DFT results

Formula; Space group; System; Theory; Remark; Result
V4NbSi4; I4/m; -; r²SCAN; -; lowest optical-branch frequency at the BZ center (negative for an imaginary mode) -187.6 1/cm
Zr₃S₂Se₄; P-3m1, no. 164; +2% biaxial strain in the (0001) plane; rVV10; without LO-TO splitting; highest phonon wavenumber at q = 0 (without LO–TO splitting) 290 1/cm
SrCuSi; P63/mmc; -; r²SCAN; -; "phonon-limited basal-plane resistivity at 300 K 14.71 μΩ·cm; e-ph resistivity at 300 K (I ∥ c) 454.8 μΩ·cm; electron-phonon coupling constant λ 0.371; mean free path of electrons at 300 K 7.452 nm"
Ga₅InSb₆; P3m1, no. 156; -; r²SCAN; doubtful: the gap is so narrow that the bands may be crossed or inverted; calculated band gap 0.06 eV
Li₄OBr₂; I4/mmm, no. 139; +2.25% uniaxial strain along [110]; PET-MAD-S 1.6 (machine-learned potential); -; "ΔE vs. the undeformed cell 1.593 meV atom⁻¹; applied uniaxial stress (σ > 0 for tension) 1.471 GPa"
ordered CdS₀.₈Se₀.₂; R3m, no. 160; at 8 GPa; HSE; -; lowest optical-branch frequency at the BZ center (negative for an imaginary mode) 17.26 1/cm
Si₂Ge₃C; Imm2, no. 44; at 5 GPa; GFN1-xTB (tight binding); without LO-TO splitting; highest phonon wavenumber at q = 0 (without LO–TO splitting) 541 1/cm
ordered Ga₀.₅Al₀.₅N; I-42d, no. 122; -; PET-OMat-S (machine-learned potential); without LO-TO splitting; highest phonon wavenumber at q = 0 (without LO–TO splitting) 698 1/cm